formula  symmetry  case  method  remark  result
In6AlSb7  I-4m2  Ge substituting for In (site 1 of 3), 1 in 12  vdW-DF-C09  doubtful: it includes the strain energy of another functional's geometry  substitution energy E_sub 0.8 eV
TlCr3Se5  P-1  Ni substituting for Cr (site 3 of 4), 1 in 12  SCAN+rVV10  doubtful: it includes the strain energy of another functional's geometry  substitution energy E_sub 1.6 eV
Ti5Si3O  P6_3/mcm  neutral O vacancy, 36-atom cell, from the pure elements  DFT-PBEsol  -  formation enthalpy 4.8 eV
indium gallium aluminum phosphide (In4GaAlP6)  P3m1  neutral In vacancy (site 1 of 4), 48-atom cell, from the pure elements  DFT (LDA)  doubtful: it includes the strain energy of another functional's geometry  formation enthalpy 4.1 eV